PET-OMAD-S (machine-learned potential) gives In2GaAlSbAs3 [Cm] a B0 of 54 GPa.